{"compound": "cubic perovskite BaMoO₃", "space_group": "Pm3̄m, cubic", "system": "u: 4.6, j: 0.46, bands: r2scan, kelvin: 600", "method": "r2SCAN+DMFT on the frontier bands at 600 K with U = 4.6 eV and J = 0.46 eV, paramagnetic", "paramagnetic gap from DMFT on the frontier bands [eV]": 0.0, "screened local moment along a single axis in paramagnetic frontier-band DMFT [μ_B]": 1}
{"compound": "pyrochlore Lu₂V₂O₇", "system": "bands: r2scan, kelvin: 600", "method": "r2SCAN+DMFT on the frontier bands at 600 K, paramagnetic", "paramagnetic gap from DMFT on the frontier bands [eV]": 2.0, "screened local moment along a single axis in paramagnetic frontier-band DMFT [μ_B]": 1}
{"compound": "SrCaV₂O₆", "space_group": "Pmc2₁, orthorhombic", "system": "u: 5.0, j: 0.47, bands: r2scan, kelvin: 600", "method": "r2SCAN+DMFT on the frontier bands at 600 K with U = 5 eV and J = 0.47 eV, paramagnetic", "paramagnetic gap from DMFT on the frontier bands [eV]": 0.0, "screened local moment along a single axis in paramagnetic frontier-band DMFT [μ_B]": 0.6}
{"compound": "Li2RhO3", "space_group": "C2/m", "system": "u: 2.7, bands: r2scan, kelvin: 600", "method": "r2SCAN+DMFT on the frontier bands at 600 K with U = 2.7 eV, paramagnetic", "paramagnetic gap from DMFT on the frontier bands [eV]": 0.0, "screened local moment along a single axis in paramagnetic frontier-band DMFT [μ_B]": 0.9}
{"compound": "MoOBr2", "space_group": "Immm", "system": "bands: r2scan, kelvin: 600", "method": "r2SCAN+DMFT on the frontier bands at 600 K, paramagnetic", "paramagnetic gap from DMFT on the frontier bands [eV]": 0.0, "screened local moment along a single axis in paramagnetic frontier-band DMFT [μ_B]": 0.7}
{"compound": "vanadium(IV) oxide (VO₂)", "space_group": "Pbcn, orthorhombic", "system": "u: 3.1, j: 0.47, bands: r2scan, kelvin: 600", "method": "r2SCAN+DMFT on the frontier bands at 600 K with U = 3.1 eV and J = 0.47 eV, paramagnetic", "paramagnetic gap from DMFT on the frontier bands [eV]": 0.0, "screened local moment along a single axis in paramagnetic frontier-band DMFT [μ_B]": 0.7, "observed": "VO2 (monoclinic): band gap = 0.7 eV (semiconducting phase below 68 C)"}
{"compound": "CsVF₅", "space_group": "Pnma, orthorhombic", "system": "bands: r2scan, kelvin: 600", "method": "r2SCAN+DMFT on the frontier bands at 600 K, paramagnetic", "paramagnetic gap from DMFT on the frontier bands [eV]": 5.9, "screened local moment along a single axis in paramagnetic frontier-band DMFT [μ_B]": 1}
{"compound": "Gd2RuO5", "space_group": "Pnma", "system": "bands: pbesol, kelvin: 600", "method": "PBEsol+DMFT on the frontier bands at 600 K, paramagnetic", "paramagnetic gap from DMFT on the frontier bands [eV]": 1.7, "screened local moment along a single axis in paramagnetic frontier-band DMFT [μ_B]": 2.2}
{"compound": "cubic SrVO₃", "system": "bands: r2scan, kelvin: 600", "method": "r2SCAN+DMFT on the frontier bands at 600 K, paramagnetic", "paramagnetic gap from DMFT on the frontier bands [eV]": 0.0}